r2SCAN gives an O atom (bonded to 2 In and 1 Ga; 3.11 Å from the defect) at interstitial H (charge -1; as a hydroxyl; nearest metals Ga at 2.4 Å, In at 2.5 Å, Zn at 2.5 Å, In at 2.8 Å and In at 2.8 Å) in amorphous InGaZnO4 generated with a cooling rate of 270 K/ps (remark: such values missed their lab check; a learned potential made the glass; metals trap two of the electrons, and in HSE06 such forms are almost never as stable as charge +1; includes a lasting rearrangement of the glass) a quadrupole coupling C_Q of ¹⁷O of 5.91 MHz and a field-gradient asymmetry η of 0.11. LAK on r2SCAN geometries gives an O atom (bonded to 1 In and 3 Zn; 2.78 Å from the defect) at interstitial H (charge +1; as a hydroxyl; nearest metals Zn at 2.4 Å, Zn at 2.5 Å, Ga at 2.6 Å, Zn at 2.7 Å and In at 2.7 Å) in amorphous multicomponent oxide with In, Ga and Zn cations in a mole ratio of 1:3:2 (remark: such values missed their lab check; a learned potential made the glass) a quadrupole coupling C_Q of ¹⁷O of -1.18 MHz.